DFT results

* rock salt MgSe(1 1 0) slab, 9.7 Å thick: PBE mean nearest-neighbour (NN) spacing 2.657 Å, film thickness measured between the outermost atomic centers 7.921 Å, minimum distance between any two atoms 2.585 Å